DFT results

With r2SCAN+rVV10//rev-vdW-DF2, we obtain for the reaction Ti(N(CH3)2)3(NH3)(Cp)* → Ti(N(CH3)2)3(NH2)(Cp)* + H* on N/Ti-terminated TiN(100) (remark: this method puts whole depositions too far uphill) a reaction energy with each species adsorbed separately of 0.27 eV.

With r2SCAN+rVV10, we obtain for a slab of AlN(0001) passivated with NH$_{2}$ on ¾ of its uppermost Al atoms and NH$_{3}$ on the remaining ¼, at an added HF coverage of 1.0 per nm² (in-plane supercell area: 1.00 nm2) (remark: the polar slab has an unscreened field) a Q$_{Bader}$ (mean, before modification) of surface Al that ends up bonded to 1 added F of 2.50 e, an average Bader charge on surface Al atoms with 1 added F, after surface modification of 2.53 e, a mean Al–N back-bond length before modification, for back bonds that stay intact, surface Al bonded to 1 of the added F of 1.874 Å and a mean Al–N back-bond length after modification, intact back bonds of surface Al bonded to 1 added F of 1.881 Å.

Calculations on a neutral Pd atom interacting with a neutral Tl atom in vacuum (most stable electronic state found, E = 0 for the dissociated atoms) with scalar-relativistic ωB97M-V (remark: not checked against measurements; lacks spin-orbit coupling, which matters here) yield a pair potential V(r) at r = 1.1 Å of 200.4 eV, a pair potential V(r) at r = 1.2 Å of 131.1 eV, a pair potential V(r) at r = 1.3 Å of 86.52 eV, a pair potential V(r) at r = 1.4 Å of 56.47 eV, a pair potential V(r) at r = 1.5 Å of 36.32 eV and a pair potential V(r) at r = 1.6 Å of 22.82 eV.

Calculations on RuO2 adsorbed on Al-terminated RuAl(100) with r2SCAN+rVV10//rev-vdW-DF2 (remark: the same calculation in rev-vdW-DF2 missed its lab check on binding energies) yield a ΔG$_{ads}$ (harmonic approximation, 200 °C, 10 Pa) of -5.44 eV, a ΔG$_{ads}$ (harmonic approximation, 300 °C, 10 Pa) of -5.17 eV and a ΔG$_{ads}$ (harmonic approximation, 400 °C, 10 Pa) of -4.90 eV.

Calculations on the gas-phase ion-pair formation e⁻ + SiHCl2Br → SiHClBr⁺ + Cl⁻ + e⁻ with CCSD(T)//ωB97X-D3(BJ) (remark: not checked against measurements) yield a thermodynamic threshold (T = 0 K) of 8.84 eV.

Calculations on interstitial F in amorphous Ga-Zn oxide (Ga:Zn = 1:2) (at a site where it rests at charge -1 as a fluoride ion, with F bonded to Zn at 2.04 Å, Zn at 2.11 Å, Zn at 2.15 Å, Fermi level at the conduction band minimum, against ½F2) with HISS (remark: a learned potential made the glass; not checked against measurements; one site in one model) yield an E$_{f}$ (q = -1) of -4.22 eV.

With transition-state theory on r2SCAN+rVV10, we obtain for bis(ethylcyclopentadienyl)ruthenium adsorbed on a full inhibitor layer of diethyl disulfide (bound by Et2S2 → 2 C2H5S*; 2.5 per nm²) on bare Ru(0001) (1.57 nm² cell, gas at 10 Pa) (remark: not checked against measurements; with estimated vibrations) a lg θ$_{eq}$ for molecular adsorption at 250 °C, with no reactions considered of -9.4.

With r2SCAN on HSE06 geometries, we obtain for F on O's site next to a vacancy of Si in alpha-quartz SiO2 [P3221] (charge -2, spin 1/2, about C1 symmetry, nucleus: F with 1 Si at 1.57 Å, part of the defect, 2.68 Å from the atom with the most spin) (remark: HSE06, which gave the structure, may spread the hole too far) an atomic spin population (Voronoi partitioning) of -0.002 electrons.